Crystal & Symmetry & System & Functional & Remark & Result \\
\hline
GaAl2Sb3 & P2 & In substituting for Ga, 1 in 4 & DFT-PBEsol & - & calculated width of the largest electronic gap close to EF 0.587 eV; calculated HOMO-LUMO gap 0.587 eV \\
CsNa2H3 (100) surface & Immm, orthorhombic & 8.2 Å film & mBEEF & - & calculated electronic band gap 3.53 eV \\
Ag2TcI6 & R-3 & - & r2SCAN+rVV10 & - & D(E) averaged from about 0.2 eV below to about 0.2 eV above EF 1.003 states/eV per atom \\
Ca2AgZn3Sn4 & C222, orthorhombic & Ge_Sn (site 3 of 3), 1 in 12 & DFT (r2SCAN) & - & D(E) averaged from about 0.4 eV below to about 0.4 eV above EF 0.233 states/eV per atom \\
YScGa & P4/nmm, tetragonal & neutral Ga_Y, 24-atom cell, from the pure elements & hybrid DFT (HSE06) & doubtful: it includes the strain energy of another functional's geometry & formation enthalpy 1.24 eV \\
Y8GaSe4S3 & R-3m, rhombohedral & - & DFT-PBEsol & - & D(E) averaged from about 0.4 eV below to about 0.4 eV above EF 0.367 states/eV per atom \\
GeAs2 & C2/m, monoclinic & - & PBEsol+D3(BJ) & - & D(E) averaged from about 0.4 eV below to about 0.4 eV above EF 0.424 states/eV per atom \\
BiSeBr & P63mc & sheet, 1 layer & rev-vdW-DF2 & doubtful & electron affinity χ 5.11 eV \\
MoNi3 & P6_3/mmc, hexagonal & neutral V_Mo, 24-atom cell, Ni-rich & DFT-PBEsol & - & formation enthalpy 0.97 eV \\
Al4N2PAs & P3m1 & C substituting for As, 1 in 4 & DFT (LDA) & - & D(E) averaged from about 0.4 eV below to about 0.4 eV above EF 0.097 states/eV per atom \\
IrInO4 (001) surface & P2_1/c, monoclinic & 5.2 Å film & DFT (r2SCAN) & - & electron affinity χ 5.76 eV \\
Fe4Ni5PtCu2 & I4/mmm, tetragonal & - & DFT-PBEsol & - & net magnetic moment μ 1.10 μB/atom \\